First-principles data

r2SCAN meta-GGA gives polar orthorhombic (Pca21) ZrO2 with In on 6.25% of the cation sites and compensating vacancies on 1.56% of the O sites (clamped to the polar phase's (001) plane at -2% biaxial strain, in its own lowest orientation, one quasi-random Zr30In2O63 cell) (remark: not checked against measurements) an energy above the polar Pca2_1 film of -23.2 meV per formula unit.